rev-vdW-DF2//r²SCAN+rVV10 gives the reaction O-H* + (O)2BCl* → (O)3B* + HCl (later ligand exchange; following O-H* + BCl3 → O-BCl2* + HCl and then O-H* + O-BCl2* → (O)2BCl* + HCl; the grafted B is bonded to two O of the surface) on amorphous SiO2 with 4.1 OH per nm² (1.45 nm² cell) (remark: r2SCAN+rVV10 missed its lab check on barriers; may be largely strain; one patch of a glass that a learned potential made) an Ea from the start of the path of 1.81 eV and a backward barrier from the adsorbed products of 0.52 eV.

rev-vdW-DF2//r²SCAN+rVV10 gives the reaction GeH4(g) → GeH3* + H* (dissociative adsorption) at the two atoms of one dimer (bare Si and bare Si) on clean strained-Si (001) surface (2×1, −3.0% in-plane strain) (2.22 nm² surface cell) (remark: r2SCAN+rVV10 missed its lab check on barriers) a surface reaction barrier from the adsorbed reactant, E_act of 0.42 eV, a transition-state energy relative to the separated reactants of 0.01 eV and a backward reaction barrier of 2.13 eV.